Computed values

| Compound | Symmetry | Theory | Computed E_g (direct) [eV] |
|---|---|---|---|
| Mg₂MnTcN₄ | P2, no. 3 | HSE06 | 1.47 |